formula & symmetry & case & theory & remark & result \\
\hline
4H-SiC & P6$_{3}$mc & Si-O pair (Si$_{C}$–O$_{i}$), 4H polytype, charge +1, spin 1/2, on the quasi-cubic site of C, about C1 symmetry, nucleus: Si with 3 C at 1.85 to 1.90 Å, 1 O at 1.96 Å and 1 Si at 2.28 Å, 2.28 Å from the atom with the most spin & DD-PBE0 on HSE06 geometries & this charge is never the stable one & net spin within the atom's Voronoi cell 0.172 electrons \\
monoclinic HfO$_{2}$ & P2$_{1}$/c & Sc-vacancy pair (ScHf–VO), charge +2, spin 1/2, on the O site with 3 Hf at a mean 2.08 Å, about C1 symmetry, nucleus: Hf with 7 O at 2.04 to 2.31 Å, 2.31 Å from the atom with the most spin & r2SCAN on HSE06 geometries & - & net spin within the atom's Voronoi cell -0.009 electrons \\
GaP & - & O-Zn pair (OP–ZnGa), charge -1, spin 1/2, about Cs symmetry, nucleus: Ga with 4 P at 2.36 to 2.37 Å, 3.94 Å from the atom with the most spin & DFT-HSE06 & this charge is never the stable one & net spin within the atom's Voronoi cell 0.023 electrons; s contribution to the site's PAW-sphere spin magnetisation 0.007 electrons; l = 1 component of the spin population in the atom's PAW sphere 0.009 electrons; integrated d spin density inside the atomic PAW sphere 0.004 electrons \\
InP & - & In antisite on the P site (InP), charge -1, spin 1/2, about Cs symmetry, nucleus: P with 4 In at 2.54 to 2.61 Å, 4.14 Å from the atom with the most spin, mean of 2 alike & DD-PBE0 on HSE06 geometries & - & net spin within the atom's Voronoi cell 0.045 electrons \\
Si & - & As-S pair (AsSi–SSi), charge 0, spin 1/2, about Cs symmetry, nucleus: Si with 4 Si at 2.35 to 2.36 Å, 3.84 Å from the atom with the most spin, mean of 2 alike & DD-PBE0 on HSE06 geometries & the cell is far too small for this state & net spin within the atom's Voronoi cell 0.009 electrons \\
C & Fd$\bar{3}$m & O-vacancy pair (OC–VC), charge +1, spin 1/2, about Cs symmetry, nucleus: C with 4 C at 1.54 to 1.56 Å, 2.43 Å from the atom with the most spin, mean of 2 alike & r2SCAN on HSE06 geometries & may be spin-contaminated & net spin within the atom's Voronoi cell 0.036 electrons \\
ZrHfO$_{4}$ & Pc & Al-W pair (AlZr–WHf), polar orthorhombic phase, Hf and Zr in alternate (001) planes, charge -2, spin 3/2, about C1 symmetry, nucleus: Zr with 7 O at 2.05 to 2.24 Å, 3.42 Å from the atom with the most spin & r2SCAN on HSE06 geometries & - & net spin within the atom's Voronoi cell 0.011 electrons \\
hexagonal La2O3 & P-3m1 & Cu on La's site, charge +2, spin 1, about C1 symmetry, nucleus: La with 7 O at 2.34 to 2.81 Å, 2.72 Å from the atom with the most spin, mean of 2 alike & DD-PBE0 on HSE06 geometries & a lower, rearranged state exists & net spin within the atom's Voronoi cell -0.005 electrons \\
zinc-blende SiGe & F-43m & Au on Si's site, an ordered alloy, charge 0, spin 1/2, about Cs symmetry, nucleus: Ge with 3 Si at 2.35 to 2.39 Å and 1 Au at 2.43 Å, 4.06 Å from the atom with the most spin & DFT-HSE06 & not the lowest state that a search found; the ground state is unsure; sensitive to the k-mesh & net spin within the atom's Voronoi cell 0.062 electrons; s contribution to the site's PAW-sphere spin magnetisation 0.003 electrons; l = 1 component of the spin population in the atom's PAW sphere 0.030 electrons; integrated d spin density inside the atomic PAW sphere 0.003 electrons \\
GaAs & - & Ga-S pair (GaAs–SAs), charge +1, spin 1, about Cs symmetry, nucleus: Ga with 3 As at 2.43 to 2.47 Å and 1 Ga at 2.52 Å, 2.52 Å from the atom with the most spin, mean of 2 alike & PBEsol on HSE06 geometries & the ground state is unsure & net spin within the atom's Voronoi cell 0.147 electrons \\
Ge & - & Bi-S pair (BiGe–SGe), at the measured lattice, charge 0, spin 1/2, about Cs symmetry, nucleus: Ge with 4 Ge at 2.45 Å, 4.0 Å from the atom with the most spin, mean of 2 alike & DFT-HSE06 & this charge is never the stable one; sensitive to the k-mesh & net spin within the atom's Voronoi cell 0.040 electrons; s contribution to the site's PAW-sphere spin magnetisation 0.007 electrons; l = 1 component of the spin population in the atom's PAW sphere 0.014 electrons; integrated d spin density inside the atomic PAW sphere 0.002 electrons \\